crystal	case	method	computed band gap of the bands used [eV]
2H delafossite copper aluminum oxide	temperature: 300, carriers: electrons, doping: 19	r²SCAN's bands with HSE06's correction to the gap (without spin-orbit coupling)	3.49